Compound & Symmetry & System & expt. & Method & Result \\
\hline
monoclinic Sn2Ag2SiGeSe8 & C2 & under biaxial strain of -1% in the (010) plane & - & r²SCAN & volume 29.3 Å³ per atom \\
4H-ZnS & - & under biaxial strain of +1% in the (11-20) plane, other dimensions fixed & unstrained ZnS (sphalerite, F-43m): refractive index 2.37 (at 589 nm, mineral) & v2-sregTM & onset of strong absorption (10 per μm) 3.732 eV; reflectance at 589 nm 20.35 %; refractive index at 589 nm 2.644; extinction coefficient at 589 nm 0.002; refractive index at 193 nm 2.301; extinction coefficient at 193 nm 2.076 \\